Calculated properties

| formula | case | method | remark | ¹¹⁵In quadrupolar coupling constant C_Q [MHz] |
|---|---|---|---|---|
| amorphous indium gallium oxide with an atomic In:Ga ratio of 3:1 | In atom (bonded to 5 O; to 6 O without the defect; 2.26 Å from the defect) at an O vacancy (charge +2; the missing O was bonded to 2 In and 1 Ga; nearest metals In at 2.3 Å, Ga at 2.3 Å, In at 2.4 Å, Ga at 3.2 Å and In at 3.4 Å) | HSE06 on r²SCAN geometries | such values missed their lab check, which had only other elements; a learned potential made the glass; includes a lasting rearrangement of the glass | 330 |